First-principles data

When Ru_Ta (6-fold site) in hexagonal Ta₄AlC₃ (space group #194) (with 3.12% ruthenium) is calculated with mBEEF, the density of states within about 0.4 eV of the Fermi level is 0.299 states/eV per atom.